DFT-PBEsol run on zirconium rhodium arsenide ZrRhAs (F-43m, no. 216) finished: computed band gap = 1.3 eV
DFT-HSE06 run on ordered Mg₀.₅Zn₀.₅Te, (110) slab, about 11 Å thick finished: computed band gap = 2.8 eV
DFT-HSE06 run on MnFeS3 (P21/m) finished: computed band gap = 0.0 eV
HISS run on Pt8PdCu2 (C2/m) finished: computed band gap = 0.0 eV
r2SCAN+D3(BJ)-ATM run on RbKSc2As2O (I4mm), (100) surface, 10.8 Å film finished: computed band gap = 0.0 eV
r2SCAN+D3(BJ)-ATM run on As1 In3 S1 Se2(100) (Pmn2₁, no. 31), 8.2 Å film finished: computed band gap = 1.4 eV
DFT (LDA) run on yttrium scandium indium nitride YScIn₄N₆ (C2/m, no. 12) finished: computed band gap = 0.6 eV
DFT-HSE06 run on Fe4AsPO11 (P1) (remark: not the ground state) finished: computed band gap = 2.4 eV
DFT-HSE06 run on AcBr2I (Cmcm), (001) surface, 9.5 Å film finished: computed band gap = 4.3 eV
HSEsol run on Ca6ZnAl (I4/mmm) finished: computed band gap = 0.0 eV
DFT-PBEsol run on Ba2Ir3O8 (C2/m), (110) surface, 16.7 Å film finished: computed band gap = 0.0 eV
WC run on calcium magnesium nitride Ca₆Mg₂N (Fm-3m, no. 225), (111) facet, 11.8 Å film finished: computed band gap = 0.0 eV
DFT-HSE06 run on potassium lithium sulfide KLiS (P6₃/mmc, no. 194), (11-20) facet, 8.3 Å film finished: computed band gap = 3.3 eV
HSE12s run on niobium nickel germanide Nb₂NiGe₂ (C2/m, no. 12), (100) facet, 12.8 Å film finished: computed band gap = 0.0 eV
DFT-r2SCAN run on Lu-Zn compound LuZn₂ (Imma, no. 74), (110) facet, 5.5 Å film finished: computed band gap = 0.0 eV
DFT-HSE06 run on Nb2Pt (I4/mcm), (101) surface, 12.0 Å film finished: computed band gap = 0.0 eV [experimental value: bulk Nb2Pt (P42/mnm): band gap 0 eV (a metal, no gap)]
DFT-PBEsol run on Ge6TeSe5 (Cm), (010) surface, 11.9 Å film finished: computed band gap = 0.7 eV
DFT-PBEsol run on LaPtPdIn (P-6m2), (11-20) surface, 11.5 Å film finished: computed band gap = 0.0 eV
DFT-HSE06 run on Sc3C (R-3m), (11-20) surface, 6.5 Å film finished: computed band gap = 0.0 eV
DFT-r2SCAN run on In6 P1 Sb5(100) (C2, no. 5), 20.4 Å film finished: computed band gap = 0.6 eV
HISS run on Nb2VSi2 (P4/mbm), (101) surface, 12.4 Å film finished: computed band gap = 0.0 eV
DFT-r2SCAN run on Ti-Ru compound Ti₄Ru (R-3m, no. 166), (10-10) facet, 8.9 Å film finished: computed band gap = 0.0 eV
DFT-HSE06 run on Hf-Zr-Mo compound HfZrMo, (100) slab, about 8 Å thick, with Sc for the outermost Zr finished: computed band gap = 0.0 eV
DFT-HSE06 run on NiHfAs2 (P4/nmm), (100) surface, 5.7 Å film finished: computed band gap = 0.0 eV
HISS run on Cd3 Mg1 Se3 Te1 (P3m1, no. 156) finished: computed band gap = 1.5 eV
DFT-r2SCAN run on Mg-Y-Pt compound MgYPt₂ (P4/mmm, no. 123), (110) facet, 9.8 Å film finished: computed band gap = 0.0 eV
DFT-r2SCAN run on TiPd7Cu4 (P-3m1), (10-10) surface, 3.7 Å film finished: computed band gap = 0.0 eV
DFT-r2SCAN run on ordered ZnS₀.₇₅Te₀.₂₅(11-20) (R3m, no. 160), 7.8 Å film finished: computed band gap = 2.4 eV
DFT-PBEsol run on Sc-Pt-Pd-Ga compound Sc₂PtPdGa₄ (Amm2, no. 38), (010) facet, 8.4 Å film finished: computed band gap = 0.0 eV
PBEsol+DMFT run on Ta-Nb-Co compound Ta₂NbCo₉ (R-3m, no. 166), (0001) facet, 6.2 Å film finished: computed band gap = 0.0 eV
DFT-PBEsol run on palladium tin selenide PdSnSe₂, (11-20) slab, about 8 Å thick (on the ordered crystal's own axes), with Fe for the outermost Sn finished: computed band gap = 0.0 eV
DFT-HSE06 run on barium gold selenide Ba₂AuSe (Cmcm, no. 63), (100) facet, 11.3 Å film finished: computed band gap = 0.0 eV